First-principles data

With PET-MAD-S 1.6 (machine-learned potential), we obtain for wurtzite-derived zinc silicon nitride (-2% isotropic strain within the (010) plane) an elastic strain energy of 10.19 meV atom⁻¹ and an average in-plane stress (tensile positive) of -8.077 GPa.
Calculations on CaLa2TiO6 (space group P21/c) (-1.5% uniaxial strain along [010]) with MACE-MPA-0 (machine-learned potential) yield an elastic strain energy of 1.434 meV atom⁻¹ and a σ (uniaxial, tension positive) of -2.196 GPa.